First-principles data

## Ga2VO4 (Imma), wavelength: 633, thickness: 10
r2SCAN meta-GGA results
flat-surface solar absorptance: 87 %
T_vis (daylight, 10 nm thick film): 87 %
energy width of the hyperbolic regime: 0.00 eV
reflectance difference between polarizations at 633 nm: 3 points
average C_abs/V of a small sphere in water (λ = 400–700 nm): 4.2 μm² per μm³
average C_abs/V of a small sphere in water (λ = 700–1350 nm): 3.6 μm² per μm³